Calculated properties

harmonic transition-state theory on rev-vdW-DF2 predicts that the reaction SiClF* → SiF* + Cl* on Si-terminated NbSi2(10-12) (remark: this method missed its lab check on barriers) has a log10 kf(200 °C) in s⁻¹ of 10.3, a log10 kf(300 °C) in s⁻¹ of 10.6, a log10 kf(400 °C) in s⁻¹ of 10.9 and a log10 of the reverse rate constant in s⁻¹ at 300 °C, per site at unit coverages of 4.3.

harmonic transition-state theory on RPBE//rev-vdW-DF2 predicts that the step in which adsorbed Ru(C2H5)Cl3 and adsorbed H react to give adsorbed RuCl3 and adsorbed C2H6 on Ru(0001) (remark: only an estimate, as no saddle converged; further bonds break past the saddle) has a log10(kf/s⁻¹) at 200 °C, per site at unit coverages of 6.3, a log10(kf/s⁻¹) at 300 °C, per site at unit coverages of 7.7, a log10(kf/s⁻¹) at 400 °C, per site at unit coverages of 8.6 and a log10 of the reverse rate constant in s⁻¹ at 300 °C, per site at unit coverages of 7.6.

harmonic transition-state theory on r2SCAN+rVV10//rev-vdW-DF2 predicts that the reaction Ru(cyclo[CH2CHCHCHCHCH])(CO)3* → Ru(CO)3* + cyclo[CH2CHCHCHCHCH]* on Ru/Si-terminated CsCl-type RuSi(110) (remark: the same calculation in rev-vdW-DF2 missed its lab check on barriers; only an estimate, as no saddle converged) has a log10 kf(200 °C) in s⁻¹ of 8.3, a log10 kf(300 °C) in s⁻¹ of 9.2, a log10 kf(400 °C) in s⁻¹ of 9.8 and a log10 of the reverse rate constant in s⁻¹ at 300 °C, per site at unit coverages of 2.1.

harmonic transition-state theory on rev-vdW-DF2 predicts that the reaction Al(C2H5)2(Cp)* → Al(C2H5)2* + (Cp)* on Al-terminated γ-TiAl(110) (remark: this method missed its lab check on barriers; no saddle was found on the path; a reactant or product has no intact minimum; further bonds break past the saddle) has a log10 kf(200 °C) in s⁻¹ of 10.8, a log10 kf(300 °C) in s⁻¹ of 11.3, a log10 kf(400 °C) in s⁻¹ of 11.7 and a log10 of the reactive sticking probability at 300 °C of 0.0.

harmonic transition-state theory on optB88-vdW//rev-vdW-DF2 gives the reaction Rh(MeCp)* + H* → Rh* + MeCpH* on Rh(211) (MeCpH: 1-methylcyclopentadiene) (remark: the same calculation in rev-vdW-DF2 missed its lab check on barriers; the saddle is only one stage's, and another may be higher; the barrier may be too low, as DFT didn't follow the whole path; DFT didn't follow the whole path) a log10(kf/s⁻¹) at 200 °C, per site at unit coverages of -3.8, a log10(kf/s⁻¹) at 300 °C, per site at unit coverages of -1.1, a log10(kf/s⁻¹) at 400 °C, per site at unit coverages of 0.9 and a log10 of the reverse rate constant in s⁻¹ at 300 °C, per site at unit coverages of 2.8.

harmonic transition-state theory on r2SCAN+rVV10//rev-vdW-DF2 gives the elementary step CC(O)CHCO* + * → OCCHCO* + C* on Co(0001) (remark: the same calculation in rev-vdW-DF2 missed its lab check on barriers) a log10 kf(200 °C) in s⁻¹ of 4.8, a log10 kf(300 °C) in s⁻¹ of 6.2, a log10 kf(400 °C) in s⁻¹ of 7.2 and a log10 of the reverse rate constant in s⁻¹ at 300 °C, per site at unit coverages of 7.6.

harmonic transition-state theory on RPBE//rev-vdW-DF2 predicts that the dissociation of adsorbed SiHN(CH3)2 into adsorbed N(CH3)2 and SiH on the Si-terminated (112) surface of tetragonal MoSi2 (remark: the surface itself rearranges) has a log10 kf(200 °C) in s⁻¹ of 13.0, a log10 kf(300 °C) in s⁻¹ of 13.1, a log10 kf(400 °C) in s⁻¹ of 13.1 and a log10 of the reverse rate constant in s⁻¹ at 300 °C, per site at unit coverages of 9.7.

harmonic transition-state theory on RPBE//rev-vdW-DF2 gives the reaction Mo((CH3)3CN)2Cl2* + H* → Mo((CH3)3CN)2Cl* + HCl* on Mo(110) (remark: probably too high; only an estimate, as no saddle converged) a log10(kf/s⁻¹) at 200 °C, per site at unit coverages of -11.9, a log10(kf/s⁻¹) at 300 °C, per site at unit coverages of -7.4, a log10(kf/s⁻¹) at 400 °C, per site at unit coverages of -4.2 and a log10 of the reverse rate constant in s⁻¹ at 300 °C, per site at unit coverages of 9.6.

harmonic transition-state theory on r2SCAN+rVV10//rev-vdW-DF2 predicts that loss of one Cl atom from adsorbed WOCl3 to the surface, forming WOCl2* and Cl*, on Si-terminated WSi2(112) in the tetragonal phase (remark: the same calculation in rev-vdW-DF2 missed its lab check on barriers; the surface itself rearranges) has a log10 kf(200 °C) in s⁻¹ of 13.0, a log10 kf(300 °C) in s⁻¹ of 13.1 and a log10 kf(400 °C) in s⁻¹ of 13.1.

harmonic transition-state theory on r2SCAN+rVV10//rev-vdW-DF2 gives the dissociation of adsorbed Mo(NH2)F4 into adsorbed Mo(NH2)F3 and F on Mo/N-terminated β-Mo2N(001) (remark: the same calculation in rev-vdW-DF2 missed its lab check on barriers; may include the slab's own magnetism) a log10 kf(200 °C) in s⁻¹ of 3.5, a log10 kf(300 °C) in s⁻¹ of 5.3, a log10 kf(400 °C) in s⁻¹ of 6.5 and a log10 of the reverse rate constant in s⁻¹ at 300 °C, per site at unit coverages of 2.5.

harmonic transition-state theory on r2SCAN+rVV10//rev-vdW-DF2 predicts that the reaction Ir(MeCp)(chd)* → Ir(chd)* + (MeCp)* on Ir(111) precovered with 5.0 O per nm² (1.61 nm² cell, chd: 1,3-cyclohexadiene) (remark: the same calculation in rev-vdW-DF2 missed its lab check on clean surfaces' barriers; the barrier may be too high, as the path starts above the reactants' lowest state; DFT didn't follow the whole path; may be too fast, as any rise to the separated fragments isn't counted) has a log10 kf(200 °C) in s⁻¹ of 4.9, a log10 kf(300 °C) in s⁻¹ of 6.4 and a log10 kf(400 °C) in s⁻¹ of 7.5.

harmonic transition-state theory on r2SCAN+rVV10//rev-vdW-DF2 gives the dissociation of adsorbed NH2N into adsorbed NHN and H on Ni(111) (remark: the same calculation in rev-vdW-DF2 missed its lab check on barriers) a log10 kf(200 °C) in s⁻¹ of 2.8, a log10 kf(300 °C) in s⁻¹ of 4.5, a log10 kf(400 °C) in s⁻¹ of 5.7 and a log10 of the reverse rate constant in s⁻¹ at 300 °C, per site at unit coverages of 5.1.

harmonic transition-state theory on RPBE//rev-vdW-DF2 gives Ir(CH2CHCH2)(CO)2* → Ir(CH2CHCH2)(CO)* + CO* on Si-terminated IrSi(011) (lattice parameters b < a < c) (remark: the barrier may be too low, as DFT didn't follow the whole path) a log10 kf(200 °C) in s⁻¹ of 7.4, a log10 kf(300 °C) in s⁻¹ of 8.3, a log10 kf(400 °C) in s⁻¹ of 8.9 and a log10 of the reverse rate constant in s⁻¹ at 300 °C, per site at unit coverages of 5.4.

harmonic transition-state theory on r2SCAN+rVV10//rev-vdW-DF2 gives *CH3C(O)CHC(CH2)O → *CH3CCHC(CH2)O + *O on the Al/Co-terminated CoAl(110) facet (remark: the same calculation in rev-vdW-DF2 missed its lab check on barriers; the program warned about an electronic state; the slab's lower magnetic state isn't used) a log10 kf(200 °C) in s⁻¹ of 5.4, a log10 kf(300 °C) in s⁻¹ of 6.8, a log10 kf(400 °C) in s⁻¹ of 7.7 and a log10 of the reverse rate constant in s⁻¹ at 300 °C, per site at unit coverages of 2.0.

harmonic transition-state theory on rev-vdW-DF2 gives the surface reaction Al(CH3)2* + RuCl4* ⟶ Al(CH3)2Cl* + RuCl3* on the Al-terminated RuAl(100) slab (remark: this method missed its lab check on barriers) a log10(kf/s⁻¹) at 200 °C, per site at unit coverages of 11.0, a log10(kf/s⁻¹) at 300 °C, per site at unit coverages of 11.3 and a log10(kf/s⁻¹) at 400 °C, per site at unit coverages of 11.5.

harmonic transition-state theory on rev-vdW-DF2 predicts that the dissociation of adsorbed CH2CHCCH into adsorbed CHCHCCH and H on Cu(111) (remark: this method missed its lab check on barriers) has a log10 kf(200 °C) in s⁻¹ of 0.7, a log10 kf(300 °C) in s⁻¹ of 2.8, a log10 kf(400 °C) in s⁻¹ of 4.3, a log10 of the reverse rate constant in s⁻¹ at 300 °C, per site at unit coverages of 7.4 and a log10 of the reactive sticking probability at 300 °C of -2.7.

harmonic transition-state theory on r2SCAN+rVV10//rev-vdW-DF2 predicts that the reaction cyclo[CH(SiCl)CHCHCHCH]* → (Cp)* + SiCl* on Si-terminated C54-TiSi2(111) (remark: the same calculation in rev-vdW-DF2 missed its lab check on barriers) has a log10 kf(200 °C) in s⁻¹ of 4.0, a log10 kf(300 °C) in s⁻¹ of 5.5 and a log10 kf(400 °C) in s⁻¹ of 6.6.